Relaxed structures from a DFT study of atomic H adsorbed on Ru(10-15) precovered with 1.8 (EtCp) per nm²

They can include metastable forms and reference structures, such as a clean host or a free molecule. Learned potentials proposed many of the starting structures, and made any amorphous part.

A slab (C21H28Ru100), relaxed in rev-vdW-DF2 with the first 50 atoms held:
149
Lattice="14.2115 0 0 -6.4626 11.9131 0 0 0 25" pbc="T T F"
Ru 7.378 0.919 6
Ru 6.086 3.301 6
Ru 4.793 5.684 6
Ru 3.501 8.067 6
Ru 2.208 10.449 6
Ru 0.273 0.148 6.134
Ru -1.02 2.53 6.134
Ru -2.312 4.913 6.134
Ru -3.605 7.296 6.134
Ru -4.897 9.678 6.134
Ru 4.793 1.058 6.803
Ru 3.501 3.441 6.803
Ru 2.208 5.824 6.803
Ru 0.916 8.206 6.803
Ru -0.377 10.589 6.803
Ru 11.899 0.287 6.937
Ru 10.607 2.67 6.937
Ru 9.314 5.053 6.937
Ru 8.022 7.435 6.937
Ru 6.729 9.818 6.937
Ru 2.208 1.198 7.607
Ru 0.916 3.581 7.607
Ru -0.377 5.963 7.607
Ru -1.669 8.346 7.607
Ru -2.962 10.729 7.607
Ru 9.314 0.427 7.741
Ru 8.022 2.81 7.741
Ru 6.729 5.192 7.741
Ru 5.437 7.575 7.741
Ru 4.144 9.957 7.741
Ru -0.377 1.338 8.411
Ru -1.669 3.72 8.411
Ru -2.962 6.103 8.411
Ru -4.254 8.485 8.411
Ru -5.547 10.868 8.411
Ru 6.729 0.567 8.544
Ru 5.437 2.949 8.544
Ru 4.144 5.332 8.544
Ru 2.852 7.714 8.544
Ru 1.559 10.097 8.544
Ru 11.25 1.477 9.214
Ru 9.957 3.86 9.214
Ru 8.665 6.242 9.214
Ru 7.372 8.625 9.214
Ru 6.08 11.008 9.214
Ru 4.144 0.706 9.348
Ru 2.852 3.089 9.348
Ru 1.559 5.471 9.348
Ru 0.267 7.854 9.348
Ru -1.026 10.237 9.348
Ru 8.671 1.623 10.01
Ru 7.373 3.999 10.029
Ru 6.088 6.386 10.012
Ru 4.794 8.771 10.007
Ru 3.502 11.15 9.999
Ru 1.563 0.841 10.127
Ru 0.271 3.232 10.112
Ru -1.009 5.617 10.131
Ru -2.304 7.994 10.113
Ru -3.606 10.386 10.126
Ru 6.084 1.761 10.788
Ru 4.788 4.146 10.773
Ru 3.497 6.526 10.796
Ru 2.21 8.91 10.797
Ru 0.913 11.289 10.79
Ru 13.178 0.984 10.941
Ru 11.88 3.359 10.944
Ru 9.319 8.131 10.933
Ru 10.584 5.749 10.951
Ru 8.004 10.503 10.967
Ru 3.45 1.866 11.603
Ru 2.171 4.264 11.629
Ru 0.9 6.65 11.646
Ru -0.402 9.042 11.648
Ru -1.697 11.416 11.639
Ru 10.577 1.12 11.713
Ru 9.306 3.503 11.708
Ru 8.006 5.889 11.712
Ru 6.705 8.261 11.72
Ru 5.414 10.642 11.713
Ru 0.902 2.036 12.312
Ru -0.421 4.414 12.327
Ru -1.688 6.769 12.327
Ru -2.949 9.193 12.3
Ru -4.293 11.553 12.336
Ru 7.996 1.221 12.457
Ru 5.385 6.031 12.459
Ru 4.121 8.401 12.484
Ru 2.804 10.783 12.473
Ru 6.713 3.637 12.586
Ru 12.599 2.214 13.147
Ru 11.312 4.589 13.09
Ru 10.011 6.984 13.14
Ru 8.742 9.304 13.15
Ru 4.104 3.783 13.22
Ru 2.892 6.181 13.233
Ru 1.583 8.611 13.24
Ru 0.323 10.946 13.223
Ru 7.399 11.764 13.152
Ru 5.443 1.389 13.253
H 3.081 7.831 14.085
H 3.701 11.746 14.584
H 9.178 3.971 14.7
C 7.167 3.204 14.793
C 6.356 4.389 14.77
H -1.719 9.307 14.816
H 9.076 2.227 14.88
H 6.749 5.4 14.882
C 0.138 0.818 15.113
C -0.518 2.139 15.109
C 6.266 2.068 15.117
C 4.972 4.055 15.129
C 8.973 7.009 15.088
C 8.26 8.293 15.084
C 8.614 3.172 15.22
H -2.949 11.449 15.23
C 12.047 0.503 15.332
C 12.28 1.922 15.299
C 4.924 2.604 15.265
H 0.007 3.065 15.342
H 8.497 6.053 15.289
C -3.845 7.284 15.329
H 7.185 8.38 15.251
C -4.972 9.324 15.33
C 6.852 11.741 15.284
H 1.187 0.689 15.381
C -3.681 8.706 15.418
H 4.862 9.672 15.354
H 6.983 10.721 15.638
C 4.267 11.755 15.552
H 6.632 1.212 15.692
H 11.562 2.661 15.654
H 4.349 4.735 15.717
H -3.091 6.571 15.662
C -2.389 9.402 15.701
H -5.165 10.333 15.683
H 4.112 2.078 15.766
C 4.347 10.325 16.078
C -2.521 10.875 16.071
H 10.12 0.475 16.221
H 3.337 9.914 16.214
H -1.532 11.304 16.289
H -1.866 8.842 16.498
C 8.754 3.317 16.742
H 9.811 3.296 17.047
H 4.879 10.275 17.041
H -3.158 11.017 16.959
H 8.321 4.268 17.089
H 8.235 2.501 17.27

A slab (C21H28Ru100), relaxed in rev-vdW-DF2 with the first 50 atoms held:
149
Lattice="14.2115 0 0 -6.4626 11.9131 0 0 0 25" pbc="T T F"
Ru 7.378 0.919 6
Ru 6.086 3.301 6
Ru 4.793 5.684 6
Ru 3.501 8.067 6
Ru 2.208 10.449 6
Ru 0.273 0.148 6.134
Ru -1.02 2.53 6.134
Ru -2.312 4.913 6.134
Ru -3.605 7.296 6.134
Ru -4.897 9.678 6.134
Ru 4.793 1.058 6.803
Ru 3.501 3.441 6.803
Ru 2.208 5.824 6.803
Ru 0.916 8.206 6.803
Ru -0.377 10.589 6.803
Ru 11.899 0.287 6.937
Ru 10.607 2.67 6.937
Ru 9.314 5.053 6.937
Ru 8.022 7.435 6.937
Ru 6.729 9.818 6.937
Ru 2.208 1.198 7.607
Ru 0.916 3.581 7.607
Ru -0.377 5.963 7.607
Ru -1.669 8.346 7.607
Ru -2.962 10.729 7.607
Ru 9.314 0.427 7.741
Ru 8.022 2.81 7.741
Ru 6.729 5.192 7.741
Ru 5.437 7.575 7.741
Ru 4.144 9.957 7.741
Ru -0.377 1.338 8.411
Ru -1.669 3.72 8.411
Ru -2.962 6.103 8.411
Ru -4.254 8.485 8.411
Ru -5.547 10.868 8.411
Ru 6.729 0.567 8.544
Ru 5.437 2.949 8.544
Ru 4.144 5.332 8.544
Ru 2.852 7.714 8.544
Ru 1.559 10.097 8.544
Ru 11.25 1.477 9.214
Ru 9.957 3.86 9.214
Ru 8.665 6.242 9.214
Ru 7.372 8.625 9.214
Ru 6.08 11.008 9.214
Ru 4.144 0.706 9.348
Ru 2.852 3.089 9.348
Ru 1.559 5.471 9.348
Ru 0.267 7.854 9.348
Ru -1.026 10.237 9.348
Ru 8.664 1.619 10.018
Ru 7.377 4.004 10.009
Ru 6.087 6.39 10.006
Ru 4.799 8.766 10.01
Ru 3.499 11.152 10.005
Ru 1.571 0.846 10.114
Ru 0.274 3.237 10.13
Ru -1.011 5.611 10.133
Ru -2.312 7.997 10.117
Ru -3.605 10.379 10.127
Ru 6.078 1.765 10.775
Ru 4.79 4.146 10.791
Ru 3.502 6.527 10.795
Ru 2.204 8.907 10.795
Ru 0.916 11.291 10.784
Ru 13.182 0.984 10.933
Ru 10.606 5.754 10.93
Ru 8.003 10.52 10.948
Ru 11.881 3.363 10.956
Ru 9.303 8.12 10.967
Ru 3.48 1.885 11.633
Ru 2.188 4.259 11.645
Ru -0.412 9.037 11.637
Ru -1.718 11.397 11.602
Ru 10.584 1.126 11.699
Ru 9.299 3.498 11.698
Ru 8 5.88 11.721
Ru 0.891 6.66 11.651
Ru 6.712 8.263 11.723
Ru 5.4 10.644 11.719
Ru 0.917 2.035 12.309
Ru -0.407 4.403 12.339
Ru -1.669 6.814 12.309
Ru -3.005 9.182 12.334
Ru -4.272 11.537 12.323
Ru 6.675 3.659 12.46
Ru 5.392 6.007 12.468
Ru 4.116 8.4 12.485
Ru 2.826 10.754 12.455
Ru 7.995 1.269 12.556
Ru 12.643 2.165 13.139
Ru 11.269 4.614 13.129
Ru 8.716 9.36 13.095
Ru 5.406 1.407 13.234
Ru 4.179 3.839 13.222
Ru 2.908 6.163 13.237
Ru 10.005 6.945 13.163
Ru 1.591 8.592 13.237
Ru 0.276 10.929 13.246
Ru 7.422 11.735 13.152
H 3.078 7.84 14.091
C 8.428 0.866 14.736
C 7.629 2.054 14.74
H 8.031 3.063 14.843
H 9.511 0.858 14.863
C 10.247 4.596 15.042
H 8.225 5.621 15.029
C 9.309 5.725 15.011
H -0.872 7.452 14.985
H 6.145 8.899 14.96
C 0.331 0.742 15.138
C 12.3 1.444 15.139
C -0.549 1.926 15.133
H -2.441 9.421 15.125
H 5.058 11.233 15.074
C 1.096 11.64 15.099
C 5.922 11.897 15.073
C 6.25 1.731 15.154
H 8.594 9.75 15.19
C 6.215 0.27 15.253
H 9.951 3.575 15.283
C -2.649 5.152 15.258
C 7.273 11.471 15.297
H 1.399 0.79 15.351
H 3.461 2.267 15.406
C -2.789 6.591 15.389
C 10.032 6.918 15.361
H -0.21 2.897 15.495
H 11.443 1.97 15.565
H -1.781 4.618 15.646
H 5.542 3.678 15.685
H 9.604 7.848 15.727
H 1.468 10.79 15.676
C -1.657 7.493 15.769
C 7.731 10.133 15.815
H -1.051 11.651 15.761
C 6.638 9.074 15.929
C -2.036 8.943 16.035
C 5.495 2.649 16.095
C 4.038 2.264 16.35
H 7.059 8.115 16.266
H -1.148 9.512 16.346
H -1.178 7.056 16.667
H 5.873 9.383 16.657
H 3.953 1.257 16.789
H -2.79 9.028 16.834
H 8.212 10.289 16.801
H 3.562 2.974 17.041
H 6.039 2.679 17.061

A slab (C21H28Ru100), relaxed in rev-vdW-DF2 with the first 50 atoms held:
149
Lattice="14.2115 0 0 -6.4626 11.9131 0 0 0 25" pbc="T T F"
Ru 7.378 0.919 6
Ru 6.086 3.301 6
Ru 4.793 5.684 6
Ru 3.501 8.067 6
Ru 2.208 10.449 6
Ru 0.273 0.148 6.134
Ru -1.02 2.53 6.134
Ru -2.312 4.913 6.134
Ru -3.605 7.296 6.134
Ru -4.897 9.678 6.134
Ru 4.793 1.058 6.803
Ru 3.501 3.441 6.803
Ru 2.208 5.824 6.803
Ru 0.916 8.206 6.803
Ru -0.377 10.589 6.803
Ru 11.899 0.287 6.937
Ru 10.607 2.67 6.937
Ru 9.314 5.053 6.937
Ru 8.022 7.435 6.937
Ru 6.729 9.818 6.937
Ru 2.208 1.198 7.607
Ru 0.916 3.581 7.607
Ru -0.377 5.963 7.607
Ru -1.669 8.346 7.607
Ru -2.962 10.729 7.607
Ru 9.314 0.427 7.741
Ru 8.022 2.81 7.741
Ru 6.729 5.192 7.741
Ru 5.437 7.575 7.741
Ru 4.144 9.957 7.741
Ru -0.377 1.338 8.411
Ru -1.669 3.72 8.411
Ru -2.962 6.103 8.411
Ru -4.254 8.485 8.411
Ru -5.547 10.868 8.411
Ru 6.729 0.567 8.544
Ru 5.437 2.949 8.544
Ru 4.144 5.332 8.544
Ru 2.852 7.714 8.544
Ru 1.559 10.097 8.544
Ru 11.25 1.477 9.214
Ru 9.957 3.86 9.214
Ru 8.665 6.242 9.214
Ru 7.372 8.625 9.214
Ru 6.08 11.008 9.214
Ru 4.144 0.706 9.348
Ru 2.852 3.089 9.348
Ru 1.559 5.471 9.348
Ru 0.267 7.854 9.348
Ru -1.026 10.237 9.348
Ru 8.67 1.623 10.013
Ru 7.373 3.998 10.029
Ru 6.088 6.386 10.012
Ru 4.79 8.769 10.011
Ru 3.504 11.151 10.003
Ru 1.563 0.842 10.128
Ru 0.27 3.236 10.112
Ru -1.01 5.621 10.128
Ru -2.306 7.997 10.114
Ru -3.606 10.387 10.129
Ru 6.087 1.76 10.787
Ru 4.79 4.146 10.773
Ru 3.495 6.526 10.787
Ru 2.207 8.908 10.79
Ru 0.914 11.289 10.789
Ru 13.186 0.986 10.934
Ru 9.32 8.129 10.931
Ru 11.886 3.35 10.957
Ru 10.586 5.746 10.951
Ru 8.005 10.502 10.968
Ru 3.449 1.868 11.602
Ru 2.175 4.271 11.631
Ru 0.907 6.656 11.639
Ru -1.697 11.419 11.638
Ru 10.581 1.117 11.716
Ru 9.307 3.505 11.708
Ru 8.004 5.886 11.71
Ru 6.707 8.262 11.718
Ru -0.401 9.042 11.651
Ru 5.41 10.637 11.714
Ru 0.91 2.047 12.307
Ru -0.416 4.427 12.323
Ru -1.694 6.777 12.326
Ru -2.955 9.198 12.304
Ru -4.296 11.553 12.343
Ru 7.997 1.215 12.461
Ru 5.375 6.04 12.46
Ru 4.117 8.402 12.469
Ru 2.8 10.766 12.472
Ru 6.715 3.639 12.587
Ru 11.314 4.595 13.091
Ru 10.008 6.988 13.134
Ru 7.396 11.794 13.132
Ru 5.435 1.394 13.248
Ru 12.6 2.214 13.165
Ru 4.11 3.796 13.223
Ru 2.897 6.181 13.249
Ru 8.719 9.3 13.157
Ru 0.326 10.947 13.222
Ru 1.586 8.62 13.257
H 2.409 7.481 14.398
H 9.201 3.833 14.701
C 7.152 3.169 14.807
C 6.395 4.387 14.771
H 9.007 2.095 14.896
H 6.831 5.379 14.883
H -1.917 9.546 14.888
H 10.769 0.628 14.962
C 11.822 0.902 15.002
H 1.399 3.174 15.014
H -0.418 4.957 14.987
C 6.206 2.071 15.126
C 4.994 4.11 15.121
C 9.012 6.941 15.075
H 7.078 8.114 15.144
C 8.165 8.138 15.056
H -3.342 11.604 15.112
C 6.446 11.839 15.071
C -0.083 0.689 15.193
C 8.597 3.068 15.228
C -0.444 2.114 15.279
C 12.336 2.202 15.32
C 4.883 2.664 15.257
H 8.646 5.94 15.291
C -3.846 7.381 15.305
C -3.854 8.816 15.419
C 9.001 9.271 15.355
H 6.287 10.802 15.374
H 0.867 0.338 15.597
H -3.013 6.765 15.646
H 6.532 1.211 15.718
C 0.552 3.147 15.728
H 11.755 3.061 15.656
H 4.392 4.82 15.696
C -2.643 9.637 15.725
H -5.55 10.232 15.731
H 4.045 2.172 15.751
C 0.005 4.556 15.927
C -2.91 11.111 16.003
H 0.803 5.244 16.242
H -1.97 11.629 16.239
H -2.128 9.169 16.586
H 0.982 2.783 16.683
C 8.749 3.211 16.75
H -0.787 4.578 16.692
H -3.599 11.247 16.852
H 9.802 3.107 17.053
H 8.39 4.194 17.091
H 8.171 2.44 17.28

A slab (C21H28Ru100), relaxed in rev-vdW-DF2 with the first 50 atoms held:
149
Lattice="14.2115 0 0 -6.4626 11.9131 0 0 0 25" pbc="T T F"
Ru 7.378 0.919 6
Ru 6.086 3.301 6
Ru 4.793 5.684 6
Ru 3.501 8.067 6
Ru 2.208 10.449 6
Ru 0.273 0.148 6.134
Ru -1.02 2.53 6.134
Ru -2.312 4.913 6.134
Ru -3.605 7.296 6.134
Ru -4.897 9.678 6.134
Ru 4.793 1.058 6.803
Ru 3.501 3.441 6.803
Ru 2.208 5.824 6.803
Ru 0.916 8.206 6.803
Ru -0.377 10.589 6.803
Ru 11.899 0.287 6.937
Ru 10.607 2.67 6.937
Ru 9.314 5.053 6.937
Ru 8.022 7.435 6.937
Ru 6.729 9.818 6.937
Ru 2.208 1.198 7.607
Ru 0.916 3.581 7.607
Ru -0.377 5.963 7.607
Ru -1.669 8.346 7.607
Ru -2.962 10.729 7.607
Ru 9.314 0.427 7.741
Ru 8.022 2.81 7.741
Ru 6.729 5.192 7.741
Ru 5.437 7.575 7.741
Ru 4.144 9.957 7.741
Ru -0.377 1.338 8.411
Ru -1.669 3.72 8.411
Ru -2.962 6.103 8.411
Ru -4.254 8.485 8.411
Ru -5.547 10.868 8.411
Ru 6.729 0.567 8.544
Ru 5.437 2.949 8.544
Ru 4.144 5.332 8.544
Ru 2.852 7.714 8.544
Ru 1.559 10.097 8.544
Ru 11.25 1.477 9.214
Ru 9.957 3.86 9.214
Ru 8.665 6.242 9.214
Ru 7.372 8.625 9.214
Ru 6.08 11.008 9.214
Ru 4.144 0.706 9.348
Ru 2.852 3.089 9.348
Ru 1.559 5.471 9.348
Ru 0.267 7.854 9.348
Ru -1.026 10.237 9.348
Ru 8.669 1.62 10.007
Ru 7.373 3.999 10.019
Ru 6.085 6.387 10.008
Ru 4.794 8.773 10.008
Ru 3.507 11.15 10.006
Ru 1.566 0.847 10.127
Ru 0.274 3.229 10.113
Ru -1.013 5.62 10.135
Ru -2.306 7.989 10.128
Ru -3.603 10.383 10.117
Ru 6.084 1.759 10.786
Ru 4.787 4.148 10.775
Ru 3.497 6.527 10.797
Ru 2.209 8.911 10.795
Ru 0.911 11.29 10.79
Ru 13.174 0.99 10.947
Ru 11.889 3.366 10.933
Ru 9.314 8.137 10.929
Ru 10.588 5.744 10.957
Ru 8.008 10.502 10.968
Ru 3.452 1.868 11.603
Ru 2.184 4.26 11.631
Ru 0.898 6.648 11.644
Ru -0.41 9.043 11.649
Ru -1.696 11.418 11.64
Ru 10.575 1.111 11.719
Ru 9.291 3.507 11.7
Ru 8.007 5.881 11.698
Ru 6.706 8.258 11.721
Ru 5.417 10.649 11.724
Ru 0.899 2.006 12.323
Ru -0.376 4.417 12.312
Ru -1.699 6.784 12.339
Ru -2.961 9.196 12.306
Ru -4.298 11.564 12.334
Ru 7.997 1.216 12.458
Ru 5.387 6.036 12.457
Ru 4.116 8.407 12.484
Ru 2.8 10.779 12.47
Ru 6.706 3.646 12.557
Ru 11.348 4.546 13.139
Ru 9.978 6.998 13.13
Ru 7.423 11.744 13.095
Ru 5.445 1.396 13.248
Ru 12.595 2.204 13.153
Ru 4.116 3.794 13.235
Ru 2.89 6.185 13.233
Ru 1.579 8.613 13.236
Ru 8.712 9.324 13.162
Ru 0.326 10.948 13.224
H 3.088 7.851 14.078
C 7.149 3.216 14.737
C 6.365 4.413 14.738
H 6.776 5.418 14.843
H 8.232 3.195 14.861
C 8.948 6.988 15.044
C 8.028 8.131 15.018
H -2.133 9.799 14.961
H 4.893 11.271 14.976
H 10.25 1.682 15.076
C 6.266 2.088 15.101
C 11.107 2.355 15.073
C -0.955 3.134 15.135
C 11.008 3.815 15.137
C -1.846 4.31 15.131
H 6.942 8.044 15.051
H -3.678 11.784 15.136
H 13.799 0.234 15.187
C 4.927 2.644 15.247
C 4.98 4.106 15.151
C 12.462 1.942 15.298
H 0.114 3.192 15.343
H 8.638 5.971 15.282
C -3.94 7.52 15.262
H 2.216 4.858 15.376
C -4.054 8.961 15.391
C 8.773 9.312 15.362
H -1.516 5.284 15.496
H 10.145 4.332 15.562
H -3.08 6.972 15.647
H 6.629 1.239 15.685
H 8.364 10.252 15.725
C 12.936 0.61 15.817
H 4.119 2.124 15.761
H 4.392 6.065 15.779
C -2.904 9.845 15.758
C 5.392 11.454 15.941
C -3.262 11.298 16.038
C 4.262 5.023 16.124
C 2.775 4.734 16.325
H 5.825 10.5 16.278
H -2.363 11.856 16.336
H -2.416 9.396 16.644
H 2.602 3.703 16.673
H 4.63 11.756 16.674
H 13.422 0.773 16.799
H -4.002 11.386 16.85
H 4.78 4.954 17.102
H 2.34 5.421 17.065
